Simulation summary

Within PBE0-D3(BJ)//ωB97X-D3(BJ), gaseous MoCpMe2 (name: (cyclopentadienyl)dimethylmolybdenum) (remark: not checked against measurements; a ground state's spin is unsure) is found to have a vertical ionization energy of 6.90 eV, an IP_ad of 6.15 eV, a vertical EA of 0.56 eV, an electron affinity (adiabatic) of 0.66 eV and a vertical detachment energy of the anion of 0.71 eV.

C_Mg in rock salt magnesia was studied in DFT (r2SCAN), where its net atomic charge of C from Bader analysis, defect charge state +2 equals 2.31 e, its net atomic charge of C from Bader analysis, defect charge state +1 equals 1.56 e, its net atomic charge of C from Bader analysis, defect charge state 0 equals 1.04 e and its net atomic charge of C from Bader analysis, defect charge state -2 equals -0.27 e.

Within DFT (r2SCAN), an In atom (bonded to 6 O; 3.12 Å from the defect) at interstitial H (charge -1; as a hydroxyl; nearest metals In at 2.8 Å, In at 2.8 Å, In at 2.9 Å, In at 3.0 Å and In at 3.1 Å) in amorphous mixed oxide of indium, gallium and zinc in the atomic proportions 2:1:1 (remark: such values missed their lab check, which had only other elements; a learned potential made the glass; it may ionize in a larger cell; metals trap two of the electrons, and in HSE06 such forms are almost never as stable as charge +1; includes a lasting rearrangement of the glass) is found to have a ¹¹⁵In nuclear quadrupole coupling constant (C_Q) of 345 MHz and a η (EFG) of 0.74.

gaseous Zn2(C5Me5)2 in the saturated vapor over solid Zn2(C5Me5)2 (molecular crystal, space group P-1, 2 formula units per primitive cell) was studied in r²SCAN+rVV10//rev-vdW-DF2 (remark: the same calculation in rev-vdW-DF2 missed its lab check on differences between like compounds; melting and decomposition are ignored; a very soft mode may overstate the entropy and pressure), where its vapor mole fraction yi at P_sat = 1 Torr equals 1.

Within DFT-LDA, wurtzite Al0.67Sc0.33N with B on 2.08% of the cation sites (stress-free, one quasi-random Al31Sc16BN48 cell, uniform polarization reversal through the layered hexagonal structure) (remark: the same calculation in r2SCAN+rVV10 missed its lab check; real films switch at far lower fields) is found to have a homogeneous-switching coercive field from the path's steepest slope, forward of 11.0 MV/cm and a backward-switching intrinsic Ec, from the steepest gradient of the energy–polarization path of 10.1 MV/cm.

Within r²SCAN+rVV10//rev-vdW-DF2, Mo(H2O)(NH2) adsorbed on the Mo/N-terminated (001) surface of β-Mo2N (remark: the same calculation in rev-vdW-DF2 missed its lab check) is found to have a formation energy relative to Mo(s), NH3(g), H2O(g) and H2(g) of -0.57 eV.

Within HSE06 (partly with r²SCAN force constants) + T-matrix and Boltzmann transport, Nb_Ga in monoclinic gallia (octahedral Ga site, charge +2, no free-carrier scattering, 1e20 defects/cm³) (remark: the same calculation in r2SCAN missed its lab check on dopants that give free carriers; the defect's scattering is probably a little low) is found to have a defect contribution to the mean phonon scattering rate at 1.5 THz of 5.7 ns⁻¹, a defect contribution to the mean phonon scattering rate at 2 THz of 33 ns⁻¹, a defect contribution to the mean phonon scattering rate at 3 THz of 140 ns⁻¹, a defect contribution to the mean phonon scattering rate at 4 THz of 98 ns⁻¹ and a defect contribution to the mean phonon scattering rate at 6 THz of 78 ns⁻¹.

Within PBEsol + Boltzmann transport with a constant mean free path, Zr5Pt3 in No. 193 (r2SCAN structure) (remark: the same calculation in r2SCAN missed its lab check; may not be converged; so anisotropic that a polycrystal's value can lie far from the mean) is found to have a low-field Hall coefficient R0 for H ∥ a at T = 295 K of -0.123 ×10⁻¹⁰ m³/C, a low-field ordinary Hall coeff. (295 K, B ∥ c, n-type negative) of 7.10 ×10⁻¹⁰ m³/C and a directional mean of the ordinary Hall coefficient for ωcτ ≪ 1 at 295 K (RH < 0 for electrons) of 2.28 ×10⁻¹⁰ m³/C.

Within HISS, O interstitial in an amorphous In-Zn mixed oxide (In:Zn = 1:3 by moles of metal) (at a site where it rests at charge 0 as a peroxide ion, with O bonded to Zn at 2.00 Å, Zn at 2.08 Å, Zn at 2.22 Å, and O bonded to Zn at 2.04 Å, In at 2.13 Å, Zn at 2.13 Å) (remark: a learned potential made the glass; not checked against measurements, and a related check on crystals missed; one site in one model) is found to have a transition level (2-/0) below Ec of 0.92 eV and a transition level (2-/0) above Ev of 1.89 eV.

Within scalar-relativistic PBE0, an isolated neutral Na–Re atom pair (lowest electronic state found, relative to the separate atoms) (remark: not checked against measurements) is found to have a V(r = 0.6 Å) of 654.5 eV, a V(r = 0.7 Å) of 376.5 eV and a V(r = 0.8 Å) of 231.0 eV.

A freestanding nanowire (growth direction [100], diameter 1.48 nm) of Pt (platinum) in No. 225 (45 atoms per repeat) was studied in RPBE on rescaled PBEsol geometries (remark: not checked against measurements), where its E − E_bulk per atom at 0 K equals 0.457 eV per atom and its excess energy per unit nominal surface area at 0 K equals 1.74 J m-2.

a Si_3≡C• defect near the interface of SiO2 on the polar faces of 4H-SiC (0.8 Å into the 4H-SiC from interface 2, the C face, (000-1), of 4H-SiC against SiO2, total charge 0, reaction: C• + H2 → C-H + H) was studied in LC-ωPBE (remark: one path at one site in one model; the H2 is bound to the site; the released atom ends up bonded, not free; a doubtful saddle; no saddle lies above both ends; the same calculation in HSE06 missed its lab check), where its ΔETS vs. DB⁰ + H2(g) equals 1.19 eV.

Within ωB97M-V//PBE0-D3(BJ), the gas-phase reaction CH2CHCCH → CHCHCCH + H (remark: not checked against measurements) is found to have a heat of reaction, ΔH, at 298 K of 473.7 kJ/mol.

Within DFT (r2SCAN), the Σ99(771)[1-10] symmetric tilt GB in fcc Cu (remark: this method missed its lab check) is found to have a grain boundary energy per unit area of 0.696 J m-2 and an excess volume normalized by grain boundary area of 0.25 Å.

Within r²SCAN+rVV10, the reaction Hf(OiPr)4 → Hf(OiPr)3* + OiPr* (Hf(OiPr)4 = tetraisopropoxohafnium) at a full inhibitor layer of butanethiol (bound by BuSH → C4H9* + S* + ½ H2; 2.7 per nm²), less one molecule per cell, on bare W(110) (1.48 nm² cell) (remark: not checked against measurements; a higher saddle may lie on the way; an unconfirmed saddle; the inhibitors move aside, over an unknown barrier) is found to have an apparent activation energy relative to the separated reactants of -1.27 eV, an activation barrier relative to the adsorbed state of 0.87 eV and an inhibitor-induced shift in transition-state energy (inhibited minus uninhibited surface, each at its best site) of 2.21 eV.

the polar Pca2₁ phase of HfO2 with 6.25 cat.% Nd and compensating vacancies on 1.56% of O sites ((111) film at +2% biaxial strain, one quasi-random Hf30Nd2O63 cell, single domain, axis 1 the long one and 3 along the polarization as counted from fluorite) was studied in r²SCAN+rVV10 (remark: not checked against measurements), where its piezoelectric coefficient e33 equals -1.63 C/m2, its piezoelectric coefficient e31 equals -2.77 C/m2, its piezoelectric coefficient e32 equals -2.01 C/m2, its piezoelectric coefficient e15 equals -0.45 C/m2 and its piezoelectric coefficient e24 equals 0.60 C/m2.

A Si dangling bond (backed by three Si, a model of the Pb1 centre) near the interface of SiO2 on Si(001) under 1.5% biaxial compression (1.0 Å into the Si from interface 1) was studied in hybrid DFT (HSE06) (remark: one site in one model), where its net spin magnetic moment in charge state -1 equals 0.00 μ_B, its nearest-neighbour distance of the Si atom (Si–Si), q = -1 equals 2.323 Å and its Q(Si) from IAO analysis, charge state -1 equals -0.39 e.

The reaction O-H* + Ru(EtCp)2 → O-Ru(EtCp)* + EtCpH (Ru(EtCp)2 = bis(ethylcyclopentadienyl)ruthenium) at a full inhibitor layer of (diethylamino)trimethylsilane (bound by SiMe3(NEt2) + H* → SiC3H9* + C4H11N; 2.8 per nm²) on a-SiO2 with an OH site density of 4.1 sites/nm² (1.45 nm² cell, gas at 10 Pa) was studied in transition-state theory on rev-vdW-DF2//r²SCAN+rVV10 (remark: not checked against measurements; from a constrained structure, not a true saddle; one patch of a glass that a learned potential made; the slab has a lower form; with estimated vibrations), where its log10 k_fwd (k_fwd in s⁻¹, adsorbed reactant) at 250 °C equals -42.2.

An O atom (bonded to 4 Zn; 2.86 Å from the defect) at an O vacancy holding two H (charge 0; as two H on metals; the missing O was bonded to 1 Ga and 3 Zn; nearest metals Zn at 1.6 Å, Ga at 1.9 Å, Zn at 1.9 Å, Zn at 3.0 Å and Zn at 3.2 Å) in amorphous Ga-Zn oxide (Ga:Zn = 1:2) was studied in LAK on r²SCAN geometries (remark: such values missed their lab check; a learned potential made the glass), where its ¹⁷O quadrupole coupling constant (C_Q) equals 1.58 MHz.

Within DD-RSH-CAM, Fe_Mg in magnesium aluminum oxide spinel (remark: less sure for a partly filled d or f shell; the host's gap may be too wide; this method missed its lab check) is found to have a donor level (0/+) above Ev of 5.05 eV and a donor level (0/+) below Ec of 4.19 eV.

Within ωB97M-V/SMD//B3LYP-D4, the aqueous cleavage of the Si-O bond of SiF3-OSiF3 (a cluster model of SiO2) by F⁻ (3 further explicit waters, etchant at 1 mol/L, associative path) (remark: this method missed its lab check; no saddle was found, so a constrained structure stands in for it) is found to have a Gibbs free energy change at 25 °C from the separated reactants to transition state 1 (Si-F bond-forming step) of 32.5 kJ/mol.

An F atom (bonded to Si of the surface) of reacted hexafluorobutadiene (split into C4F5 (on Co and Si) and F (on Si)) on bare CoSi2(111), ending in a Si-Co-Si trilayer (coverage 0.91 per nm²) was studied in PBEsol ΔSCF on r²SCAN+rVV10 geometries (remark: not checked against measurements; other products may be lower), where its F 1s core-electron binding energy (CEBE) shift vs. isolated C4F6 (F attached to C, 1.35 Å from the adjacent heavy atom), with the work function of the surface without adsorbate added equals -3.93 eV.

Within LAK on r²SCAN geometries, a Zn atom (neighbours O at 1.94, 1.97 and 2.03 Å; H at 1.67 Å; nearest metal Zn at 2.78 Å; 1.67 Å from the defect) at an O vacancy holding two H (charge +2; as one H on metal and a hydroxyl; the missing O was bonded to 4 Zn; nearest metals Zn at 2.0 Å, Zn at 2.3 Å, Zn at 2.3 Å, Zn at 2.3 Å and Zn at 3.5 Å) in amorphous mixed oxide of indium, gallium and zinc in the atomic proportions 1:1:4 (remark: such values missed their lab check; a learned potential made the glass; the sign means little, as η is near 1) is found to have a QCC C_Q for Zn-67 of 15.7 MHz and a η (EFG) of 0.85.

Within DFT (r2SCAN), a Ga atom (bonded to 4 O; 3.19 Å from the defect) at interstitial H (charge -1; as a hydroxyl; nearest metals Ga at 2.5 Å, In at 2.6 Å, Ga at 2.6 Å, In at 2.8 Å and Ga at 2.9 Å) in a-InGaO (In:Ga = 1:2) (remark: not checked against measurements; a learned potential made the glass; metals trap two of the electrons, and in HSE06 such forms are almost never as stable as charge +1; includes a lasting rearrangement of the glass; without the cell's charged background, about 0.2 eV higher per unit of positive charge; with the core hole its sign may differ) is found to have an initial-state chemical shift of the Ga 1s binding energy from its mean in the defect-free film of 0.28 eV and an initial-state chemical shift of the Ga 1s XPS binding energy from the same atom's defect-free value of 0.17 eV.

the reaction SiHF2* → SiHF* + F* on Si-terminated IrSi(011) (axes b < a < c) was studied in rev-vdW-DF2 (remark: the saddle has no imaginary mode on a rigid slab; the barrier may be far too high, as the path may not begin at the reactant's lowest pose), where its transition-state F–Si bond length for the bond being broken equals 1.91 Å, its net Bader charge of the adsorbate at the transition state equals 0.08 e and its ZPE correction to the forward barrier equals 0.01 eV.

Within scalar-relativistic MP2, an isolated neutral Ti–Bi atom pair (lowest electronic state found, head-on collision, by centre-of-mass energy) (remark: not checked against measurements) is found to have an apsis of the collision at 300 eV of 0.902 Å, an apsis of the collision at 1000 eV of 0.655 Å and an apsis of the collision at 3000 eV of 0.4662 Å.

Within HSE06-D3(BJ)//r²SCAN+rVV10, the etch step CH3F(g) → CH3 (on 1 N) + F (on 1 Si) (CH3F breaking its C-F bond) on bare β-Si3N4(0001) (1.50 nm² cell) (remark: the surface is metastable, as it has a lower form) is found to have a computed pre-reaction bandgap of the thin slab with surface states of 3.77 eV, a slab valence band maximum (VBM) including surface states, relative to vacuum, before reaction of -6.76 eV, a lowest unoccupied level of the slab relative to the vacuum level before reaction of -2.99 eV, a computed transition-state bandgap of the thin slab with surface states of 1.62 eV and a computed thin-slab energy gap with the products still on the surface, taking surface states into account of 3.59 eV.

Within scalar-relativistic LDA, an isolated pair of neutral P and Ar atoms (lowest electronic state found, relative to the separate atoms) (remark: not checked against measurements) is found to have a V(r = 1.6 Å) of 6.092 eV, a V(r = 1.8 Å) of 2.954 eV, a V(r = 2 Å) of 1.719 eV, a V(r = 2.2 Å) of 1.290 eV, a V(r = 2.4 Å) of 0.749 eV and a V(r = 2.6 Å) of 0.330 eV.

interstitial H in amorphous Ga-Zn oxide (Ga:Zn = 1:5) (150-atom sample no. 1) was studied in DD-PBE0 + transition-state theory with r²SCAN prefactors (remark: a learned potential made the glass; the activation energy is too high, to judge by measurements), where its log10 defect diffusivity (cm²/s), 100 °C, EF at conduction band minimum, trapping at q = -1 equals -21.7, its log10 defect diffusivity (cm²/s), 200 °C, EF at conduction band minimum, trapping at q = -1 equals -17.2, its log10 defect diffusivity (cm²/s), 300 °C, EF at conduction band minimum, trapping at q = -1 equals -14.3 and its log10 defect diffusivity (cm²/s), 400 °C, EF at conduction band minimum, trapping at q = -1 equals -12.3.

Within LAK on r²SCAN geometries, an In atom (bonded to 4 O and 1 H; to 5 O without the defect; 2.00 Å from the defect) at an O vacancy holding one H (charge +1; as H on metal; the missing O was bonded to 1 In, 1 Ga and 1 Zn; nearest metals Ga at 1.8 Å, In at 2.1 Å, Zn at 2.4 Å, In at 3.2 Å and Zn at 3.3 Å) in amorphous mixed oxide of indium, gallium and zinc in the atomic proportions 4:2:3 (remark: such values missed their lab check, which had only other elements; a learned potential made the glass) is found to have a ¹¹⁵In nuclear quadrupole coupling constant (C_Q) of 118 MHz.

the solution-phase reaction H2SO4 + Si(OH)3(NHSiH3) → SiH3(NH2) + Si(OH)3(OS(O)2(OH)) with water as the solvent (undissociated molecules at 1 mol/L in pure water, no explicit solvent) was studied in ωB97M-V/C-PCM//B3LYP-D4 (remark: checked against only a few measurements), where its Gibbs free energy of reaction at 25 °C equals -27.2 kJ/mol.

Within PBE0-D3(BJ)//ωB97X-D3(BJ), the gas-phase ion-pair formation e⁻ + SiCl3(OMe) → SiCl3⁻ + OCH3⁺ (rearranged) + e⁻ (remark: not checked against measurements) is found to have a reaction threshold energy from thermochemistry at 0 K of 9.28 eV.